First-principles data

Calculations on tetragonal Ba2SrCa9 (#123) with r²SCAN yield an average QTAIM atomic volume of Ba of 42.9 Å^3, an average QTAIM atomic volume of Sr of 32.1 Å^3 and an average QTAIM atomic volume of Ca of 50.6 Å^3.

Calculations on trigonal EuSb2O6 (#162) with r²SCAN yield a Eu-site μ_spin magnitude (incl. SOC) of 6.60 μ_B.

Calculations on triclinic C15H10O2 (#2) with r2SCAN with spin–orbit coupling yield a SOC-induced valence-band spin splitting of 0.00 meV, a spin-splitting parameter α of the valence band of 0.00 eV Å, a conduction-band spin splitting Δ_c of 0.00 meV and a CB spin-splitting coefficient α of 0.00 eV Å.

Calculations on monoclinic NiPdGa2 (#4) with r²SCAN yield an imaginary part of the dielectric constant due to interband transitions at 0.5 eV of 46, an imaginary part of the dielectric constant due to interband transitions at 0.75 eV of 45, an imaginary part of the dielectric constant due to interband transitions at 1 eV of 27, an imaginary part of the dielectric constant due to interband transitions at 1.25 eV of 26, an imaginary part of the dielectric constant due to interband transitions at 1.5 eV of 28 and an imaginary part of the dielectric constant due to interband transitions at 2 eV of 26.

With r2SCAN+rVV10, we obtain for trigonal SbSe2 (#164) (remark: metallic, and in good metals electrons carry most of the heat) a K/G of 2.56, a v_l of 2.91 km/s, a transverse wave speed c_T of 1.47 km/s, a Debye sound velocity v_D of 1.65 km/s, a characteristic Debye temperature Θ of 165 K and a κ_min of 0.37 W/(m K).

With r²SCAN, we obtain for tetragonal Ba2MgIn3Sn4 (#115) a real part of the relative permittivity at 633 nm of 5.3 and an imaginary relative permittivity (2nk) at 633 nm of 26.

Calculations on tetragonal TiZn2Si (#123) with r²SCAN yield a CIELAB lightness of 76, an a* value of -1, a CIE b* of 1 and a C* (CIELAB color) of 1.

Calculations on rhombohedral CsClF6 (#166) with r²SCAN yield a V/N of 18 A^3/atom.

With r²SCAN, we obtain for rhombohedral Mg2Au4AlSn (#166) an average QTAIM atomic volume of Mg of 5.7 Å^3, an average QTAIM atomic volume of Au of 26.2 Å^3, an average QTAIM atomic volume of Al of 7.4 Å^3 and an average QTAIM atomic volume of Sn of 21.3 Å^3.

Calculations on monoclinic LaBi3Ti3O12 (#7) with r2SCAN with spin–orbit coupling yield a SOC-induced valence-band spin splitting of 8 meV and a conduction-band spin splitting Δ_c of 1 meV.

Calculations on hexagonal niobium diboride with r²SCAN yield an unscreened Drude plasma frequency ħω_p of 8.66 eV, a lowest principal unscreened plasma frequency of 8.53 eV, a lowest plasmon excitation energy of 23.51 eV, a −Re(ε)/Im(ε) at a wavelength of 633 nm of 0.66, a solar absorptance α_s (opaque) of 25 % and a luminous transmittance of a 10 nm thick film of 23 %.

With r2SCAN+rVV10, we obtain for monoclinic ZnSb2 (#14) a minimum zinc–antimony bond distance d_min of 2.59 angstrom.

With r²SCAN, we obtain for La4NiZn (F-43m) a real part of the relative permittivity at 633 nm of -15 and an imaginary relative permittivity (2nk) at 633 nm of 22.

Calculations on Ti12Ga3Sb (Pmmm) with r²SCAN yield a V/N of 17 A^3/atom.

Calculations on triclinic Y6FeI10 (#2) with r2SCAN+rVV10 yield an E_f of -1.3 eV atom⁻¹.

With r²SCAN, we obtain for orthorhombic TiAsSe (#71) a main component V_zz of the EFG tensor at Ti of -1.86 ×10²¹ V/m², a η_Q(Ti) of 0.84, a magnitude of the Ti quadrupole coupling constant of 11.1 MHz, a highest ν_NQR(Ti) of 2.20 MHz, a main component V_zz of the EFG tensor at As of 18.3 ×10²¹ V/m² and a η_Q(As) of 0.35.

Calculations on potassium Kurrol's salt (KPO3) with r²SCAN yield an elastic stiffness constant C46 of 3.2 GPa.

Calculations on tetragonal Sc5GaS4 (#87) with r²SCAN yield a N_3d(E_F) of Sc in states/(eV·Sc atom) of 0.55, a N_4s(E_F) of Ga in states/(eV·Ga atom) of 0.004, a N_4p(E_F) of Ga in states/(eV·Ga atom) of 0.22 and a N_3p(E_F) of S in states/(eV·S atom) of 0.053.

Calculations on orthorhombic BaPdF4 (#70) with r²SCAN yield an average Bader charge of Ba of 1.74 e, an average Bader charge of Pd of 1.15 e and an average Bader charge of F of -0.72 e.

With r2SCAN+rVV10, we obtain for monoclinic CaYAuTe3 (#12) a minimum gold–tellurium bond distance d_min of 2.69 angstrom, a minimum yttrium–tellurium bond distance d_min of 3.05 angstrom and a minimum calcium–tellurium bond distance d_min of 3.14 angstrom.

Calculations on tetragonal SrZnAl3 (#107) with r²SCAN yield a main component V_zz of the EFG tensor at Sr of 2.25 ×10²¹ V/m², a η_Q(Sr) of 0.00, a magnitude of the Sr quadrupole coupling constant of 16.6 MHz, a highest ν_NQR(Sr) of 2.77 MHz, a main component V_zz of the EFG tensor at Zn of -2.71 ×10²¹ V/m² and a η_Q(Zn) of 0.00.

With r2SCAN+rVV10, we obtain for NaAg2AuCl8 (P2/m) a n(Ag 4d) per atom summed over filled states of 9.5, a DOS-weighted average of E − E_VBM over occupied Ag 4d states of -3.16 eV, a n(Au 5d) per atom summed over filled states of 9.0, a DOS-weighted average of E − E_VBM over occupied Au 5d states of -4.01 eV, a n(Cl 3p) per atom summed over filled states of 5.4 and a DOS-weighted average of E − E_VBM over occupied Cl 3p states of -2.23 eV.

Calculations on rhombohedral Cs2CdMnBr6 (#166) with r2SCAN+U+rVV10 yield an E_f of -1.6 eV atom⁻¹.

Calculations on niobium gallium carbide MAX phase with r²SCAN yield a N_4d(E_F) of Nb in states/(eV·Nb atom) of 0.74, a N_4s(E_F) of Ga in states/(eV·Ga atom) of 0.003, a N_4p(E_F) of Ga in states/(eV·Ga atom) of 0.14 and a N_2p(E_F) of C in states/(eV·C atom) of 0.066.